When CoIn2 [Cmc21] (at 7.5 GPa) is calculated with PET-OMAD-S (machine-learned potential), the enthalpy with the Fddd phase taken as zero is 157.5 meV/atom.